* β-Si3N4(0001) with 6.0 NH2 and 6.0 NH per nm², loss peak (mostly the scissor of NH2 bonded to Si) in the infrared difference spectrum (after less before, reacting groups only, field normal to the surface, 20 cm-1 line width) of the step N-H* + SiMe3Cl → N-SiMe3* + HCl, 1.5 nm² cell: r²SCAN+rVV10 (remark: not checked against measurements; the product may have lower forms) loss of infrared intensity per cell, expressed as that of a single line of equal height 43 km/mol
* α-cristobalite SiO2(101) with 4.9 single silanols per nm², loss peak (mostly the O-H stretch of OH bonded to Si) in the infrared difference spectrum (after less before, reacting groups only, field normal to the surface, 20 cm-1 line width) of the step O-H* + SiH3(NiPr2) → O-SiH3* + HNiPr2, 1.6 nm² cell: r²SCAN+rVV10 (remark: not checked against measurements; the product may have lower forms) loss of infrared intensity per cell, expressed as that of a single line of equal height 6.7 km/mol